Simulation summary

| formula | symmetry | system | method | remark | result |
|---|---|---|---|---|---|
| diamond cubic Si | Fd-3m | Pt on Si's site next to Sn on Si's site, charge 0 | r2SCAN | such values missed their lab check; the ground state's spin is unsure; one k-point can split like atoms by about 0.3 eV; the frozen core may make Si's shifts 10 to 20% too large | initial-state Si 2p core-level binding-energy shift relative to the perfect crystal (single atom 2.8 Å from the defect center, lower value of the 2 inequivalent sites at that distance) 0.10 eV; initial-state ΔEB(Si 2p) w.r.t. perfect crystal (one atom at r = 2.8 Å from defect center, higher-valued of 2 site types at this r) 0.19 eV; initial-state Si 2p core-level binding energy shift relative to the pristine crystal for an atom 2.9 Å from the defect center -0.57 eV; initial-state Si 2p BE shift vs. the perfect crystal (avg. of 2 atoms, 3.2 Å from defect center) 0.01 eV; initial-state Si 2p core-level binding energy shift relative to the pristine crystal for an atom 3.3 Å from the defect center -0.09 eV; initial-state Si 2p BE shift vs. the perfect crystal (avg. of 2 atoms, 3.9 Å from defect center) 0.10 eV |
| elementary step CH2CH2CO* + * → CHCH2CO* + H* on Ir(100) | - | - | harmonic transition-state theory on rev-vdW-DF2 | this method missed its lab check on barriers | log10 k_fwd (s⁻¹) at 200 °C 11.1; log10 k_fwd (s⁻¹) at 300 °C 11.6; log10 k_fwd (s⁻¹) at 400 °C 11.9; log10 of the reverse rate constant in s⁻¹ at 300 °C, per site at unit coverages 7.5 |
| AbbA BccB-stacked parallel GaSe bilayer | - | compressive normal stress of 2 GPa across the layers, letters run bottom to top, capital letters denote anions | LDA | not checked against measurements | VBM relative to the vacuum level above -5.477 eV; conduction band edge Ec relative to the vacuum level on the upper side -4.050 eV |
| protolytic elimination of CH4 from Pt(CH3)2(CO)2 + HI to form Pt(CH3)I(CO)2 in the gas phase | - | - | PW6B95-D3(BJ)//ωB97X-D3(BJ) | the same calculation in ωB97M-V missed its lab check on transition metals' reaction enthalpies | reaction enthalpy ΔHr (298 K) -139.2 kJ/mol |
| the gas-phase reaction Al(CH3CH(CH3)O)(CH3)2 + B(OH)(OSiH3)2 → Al(OB(OSiH3)2)(CH3)2 + CH3CH(CH3)OH | - | second reactant: a molecular model of boron's hydroxyl; surface modeled: silica | PBE0-D3(BJ)//ωB97X-D3(BJ) | not checked against measurements; the new group bends back onto the metal, which a surface may not allow | reaction enthalpy ΔHr (298 K) -29.0 kJ/mol |
| amorphous In-Ga-Zn oxide (In:Ga:Zn = 3:2:1) | - | In atom (bonded to 5 O at 2.09 to 2.23 Å), defect-free, quenched sample 6 | LAK on r2SCAN geometries | such values missed their lab check, which had only other elements; a learned potential made the glass | ¹¹⁵In NQCC (C_Q) -186 MHz |
| bare (0001) face of beta-Si3N4 | - | O atom (bonded to C, and to Si of the surface; O-C 1.33 Å, O-surface Si 1.71 Å; one of 2 alike) of intact adsorbed dicobalt hexacarbonyl tert-butylacetylene, surface concentration Γ = 0.67 nm⁻² | HSE06 ΔSCF on r2SCAN+rVV10 geometries | its lab check passed, but had no case like this; the surface is metastable, as it has a lower form; partly dissociated, with a bond stretched by over 18%; at best metastable, as a reacted form is lower; a bond of the surface opens; less sure, as electrons probably drifted into a level that the hole pulls down | EB(O 1s) (adsorbate-free surface E_vac = 0, calibrated to one experimental line) 537.51 eV |
| gaseous Ni(OH)(dmap)⁻ | - | anion of: (1-dimethylamino-2-propoxo)(hydroxo)nickel | ωB97M-V//ωB97X-D3(BJ) | - | GS spin multiplicity 2 |
| GaN(0001), with OH on three in four of the top Ga atoms and H2O on the rest | - | reaction O-H* + ZnEt2 → O-ZnEt* + C2H6 (first ligand exchange), 1.05 nm² cell | HSE06-D3(BJ)//r2SCAN+rVV10 | r2SCAN+rVV10 missed its lab check on barriers; a higher saddle may lie on the way; other bonds change too; the polar slab has an unscreened field; the saddle covers only a later part of the step | barrier height with respect to the start of the path 0.05 eV; apparent activation energy (TS relative to the separated reactants) -2.44 eV; ΔE‡_overall, largest rise from any state to a subsequent one, desorption step included 0.24 eV |
| inward migration of nitrogen at the stepped (321) surface of molybdenum | - | weakest-bound N_ads of 6 per cell (10.8 atoms nm⁻²), starting in the first 2.15 Å below the surface and ending 2.15–4.3 Å below it, both at minimum-energy sites, coadsorbates staying on the surface | BEEF-vdW on rescaled rev-vdW-DF2 geometries | not checked against measurements; metastable, as a structure with another adatom moved lies lower; a whole plane shifted sideways, so it may depend on the slab's size | energy barrier for the entire pathway, neglecting zero-point vibrational energy 1.75 eV |
| ZnCl2* on Zn-precovered Ru(0001), 15.7 Zn nm⁻² | - | slab cell with a surface area of 1.02 nm² | rev-vdW-DF2 | - | shortest bond from adsorbate Zn to surface Zn 2.62 Å; shortest Cl-Zn distance (adsorbate Cl, surface Zn) 2.42 Å; longest intra-adsorbate Zn-Cl bond length 2.41 Å |
| reaction TaCp(NH)(CO)2* → TaCp(CO)2* + NH* on N-terminated ε-TaN(10-11) | - | - | r2SCAN+rVV10//rev-vdW-DF2 | this method puts whole depositions too far uphill; a pose with a barely broken bond is lower | reaction energy relative to isolated adsorbed species, without coadsorbate interactions -0.15 eV |